First-principles data

| Crystal | Space group | Functional | Heat of formation [eV/atom] |
|---|---|---|---|
| triclinic Ba4La4AlTi7O21N3 | P1 | DFT (r2SCAN) | -3.28 |